formula; space group; case; functional; remark; result
wurtzite gallium mononitride; P6_3mc, #186; Mn dopant on a Ga site adjacent to a Cd dopant on a Ga site, ground-state structure at each charge state q; HSE06; not checked against measurements; "P_min (q = 0), lowest principal value of the elastic dipole tensor Pij (P > 0 for expansion) 6.6 eV; intermediate eigenvalue of the elastic dipole tensor in charge state 0 (positive for lattice expansion) 7.8 eV; largest eigenvalue of the defect force-dipole tensor at charge 0 (positive when the defect expands the lattice) 13.4 eV"
ordered Hf0.5Zr0.5O2; Pc, #7; Ti dopant on a Hf site adjacent to an Al dopant on a Zr site, atomically ordered alloy, global-minimum geometry for each charge state q; HSE06; "the supercell may bias an open shell's anisotropy; not checked against measurements"; "lowest eigenvalue of the elastic dipole tensor in charge state -2, with the Fermi level at the VBM (positive for lattice expansion) -7.3 eV; intermediate principal component of the defect elastic dipole in charge state -2, Fermi energy at the valence-band maximum, positive for a defect that expands the host -0.1 eV; largest principal value of the elastic dipole tensor in charge state -2 with the Fermi level at the VBM (positive for lattice expansion) 4.7 eV"